Crystal  Symmetry  System  Method  Remark  Result
MnS5F  P1  -  DFT-HSE06  -  DOS within ~0.2 eV of EF 0.250 states/eV per atom; degree of spin polarisation around EF 32.38 %; largest single-site spin moment (m_max) 4.069 μB
D019 WCo3  P63/mmc  -  r2SCAN+rVV10  -  DOS within ~0.4 eV of EF 0.598 states/eV per atom; degree of spin polarisation around EF -1.46 %; largest single-site spin moment (m_max) 0.753 μB
Hf4 S3 Se4 Te1  P3m1  -  HSE06+D3(BJ)  -  bulk modulus K 42 GPa
Al2 Co4 Ni1 Pt1  C2/m  point defect Sn_Al, 1 in 8  DFT-PBEsol  -  a-axis lattice constant 8.124 Å; lattice parameter b 3.617 Å; cell parameter along the c axis 7.182 Å; average bond length at the dopant site (12 nearest neighbors) 2.624 Å; relative change in mean atomic volume 1.585 %
Se1 Te1 Zr1  Cm  point defect Sb_Te (site 1 of 4), 1 in 12  HSE06+D3(BJ)  -  DOS within ~0.4 eV of EF 0.162 states/eV per atom
B1 Mg2 Pt6  Fm-3m  point defect v_Mg^{0}, 36-atom cell  rev-vdW-DF2  -  DOS within ~0.4 eV of EF 0.574 states/eV per atom
Se4 Ti1 Zr1  P2/m  point defect Ge_Se (next to 2 Ti and 1 Zr), 1 in 16  HSE06+D3(BJ)  -  DOS within ~0.4 eV of EF 0.215 states/eV per atom
L21 TaCo2Ga  -  (110)-oriented surface, 4.2 Å film  WC  -  total magnetic moment per atom 0.00 μ_B/atom
B1 Ir1  Pnma  (010)-oriented surface, 7.6 Å film  DFT (LDA)  -  DOS within ~0.2 eV of EF 0.247 states/eV per atom
Ba1 Cr1 S3  P63/mmc  -  SevenNet-l3i5 (machine-learned potential)  without LO-TO splitting  maximum zone-center phonon frequency (no LO-TO splitting) 350 cm^-1
Br1 I1 Li2  I-42d  -  DFT-HSE06  -  electron effective mass 0.37 m_0
Rh1 Sb2 Sr6  P-62m  (10-10)-oriented surface, 22.5 Å film  HSE03  -  computed band gap 0.00 eV
Cd2 Hg2 S5 Zn1  F222  point defect Li_Hg, 1 in 6  DFT-PBEsol  -  computed largest Eg near the Fermi energy 0.761 eV; computed E_LUMO − E_HOMO 0.000 eV
Hg5SSeTe3  Cm  Bi substituting for Te (site 3 of 3), 1 in 9  DFT-PBEsol  doubtful  total magnetic moment per cell 0.380 μB; largest single-site spin moment (m_max) 0.060 μB
Ag1 Pb1 Pr1  P63mc  -  PET-OMat-S (machine-learned potential)  not the ground state  volume per atom 27.3 Å³/atom
Mo2 Nb1 Te8 W1  P-6m2  point defect S_Te (site 1 of 4), 1 in 32  r2SCAN+rVV10  -  a-axis lattice constant 3.564 Å; cell parameter along the c axis 28.21 Å; average bond length at the dopant site (3 nearest neighbors) 2.430 Å; relative change in mean atomic volume -0.841 %
hP12-WB2  P63/mmc  Y substituting for W, 25% Y  DFT-r2SCAN  -  DOS within ~0.4 eV of EF 0.249 states/eV per atom
Be1 Cd4 S3 Se2  C2  -  PET-OMAD-S+D3(BJ) (machine-learned potential)  -  formation energy per atom -0.66 eV per atom
Co1 Cu7  P21/m  (010)-oriented surface, 5.0 Å film  DFT-HSE06  doubtful  work function 4.25 eV
C1 Hf2 N4  P-3m1  (10-11)-oriented surface, 14.2 Å film  DFT-PBEsol  -  ionization potential 5.60 eV
La1 Si1 Zn1  I41md  point defect v_Si^{0}, 30-atom cell  DFT-r2SCAN  -  DOS within ~0.4 eV of EF 0.599 states/eV per atom
CoNi2  -  (001) film, about 10 Å thick  HSE03  -  computed band gap 0.00 eV
Sc1 Te3  -  point defect v_Sc^{0} in a sheet, 32-atom cell, Sc-rich  DFT-PBEsol  -  defect formation energy 4.28 eV
Bi1 O4 Ta1  P-1  point defect Ru_Ta (site 1 of 2), 1 in 4  DFT-PBEsol  -  total magnetic moment per cell 3 μB